Calculated properties

When interstitial Pt (Pt_i) in gallium nitride (GaN) (M_tot = 0 μ_B at q = +2, M_tot = 1 μ_B at q = +1) is calculated with DD-r2SCAN (remark: a lower electronic state was found; such values missed their lab check), the emission FWHM at 0 K for electron capture in charge state +2 is 0.29 eV.

We ran DD-r2SCAN on a Te-vacancy complex (Te_Si–V_Si) in Si (M_tot = 1 μ_B at q = +1, M_tot = 2 μ_B at q = 0) (remark: the spin is unsure; such values missed their lab check) and found that its emission FWHM at 0 K for electron capture in charge state +1 is 0.12 eV.

We ran r2SCAN on interstitial Hf (Hf_i) in monoclinic HfO2 (M_tot = 1 μ_B at q = +3, M_tot = 0 μ_B at q = +2) (remark: such values missed their lab check) and found that its emission FWHM at 0 K for electron capture in charge state +3 is 0.40 eV.

We ran r2SCAN on interstitial H paired with interstitial O (H_i–O_i) in alpha-quartz SiO2 (total magnetization (μB): 1 for q = 0, 0 for q = -1, metastable minimum for q = -1) (remark: such values missed their lab check) and found that its emission FWHM at 0 K for electron capture in charge state 0 is 0.79 eV and its free-to-bound emission linewidth at 0 K (hole capture in charge state -1) is 0.56 eV.